{"formula": "interstitial F at the coincidence interface of B20 CoSi(001) with Ti-terminated TiN(111)", "case": "Γ = 1/1.15 atoms/nm², 6:15 interface supercell, twisted by 0°, TiN lattice strained 1.5% and -2.4%", "xc": "RPBE", "remark": "not checked against measurements; an idealized interface, with no sites tried inside the TiN; the interface was relaxed in a higher electronic state", "E_seg,min (bulk interstitial reference in CoSi, negative = bound) [eV]": -4.61}
{"formula": "interstitial N at the coincidence interface of B20 CoSi(001) with Ti(0001)", "case": "one solute atom per 1.15 nm², with Ti strained 3.4% and -0.5% to fit a 6:15 surface-cell match at 0° rotation", "xc": "GGA-PBEsol", "remark": "not checked against measurements; an idealized interface, with no sites tried inside the Ti; the partner has distorted; the interface was relaxed in a higher electronic state", "E_seg,min (bulk interstitial reference in CoSi, negative = bound) [eV]": -5.60}
{"formula": "interstitial C at the coincidence interface of B20 CoSi(001) with Ta-terminated WC-type TaN(0001)", "case": "Γ = 1/1.54 atoms/nm², 8:21 interface supercell, twisted by 0°, TaN lattice strained -0.5% and -1.5%", "xc": "r²SCAN", "remark": "not checked against measurements; an idealized interface, with no sites tried inside the TaN; the host has moments that may be an artifact; the interface was relaxed in a higher electronic state", "E_seg,min (bulk interstitial reference in CoSi, negative = bound) [eV]": -3.79}